According to r²SCAN+rVV10, HBr on amorphous HfO₂ with fluorine at 6.7 per nm² (intact molecule, surface coverage 0.84 nm^-2) (remark: one small patch, and a learned potential made the glass; the surface is metastable, as it has a lower form; at best metastable, as a reacted form is lower in r2SCAN+rVV10; a bond of the surface opens) has a net Bader charge of the adsorbate of 0.03 e and an adsorbate-induced shift of the vacuum level of 0.16 eV.

At the DFT (r2SCAN) level, a free-standing (010) slab, 0.73 nm thick, of TiSi (titanium silicide) [Pnma, #62] (4 ML thick) shows a relaxed interlayer distance between layers 1 and 2 from the top of 1.761 Å, a relaxed interlayer distance between layers 2 and 3 from the top of 1.853 Å and a relaxed interlayer distance between layers 3 and 4 from the top of 1.761 Å.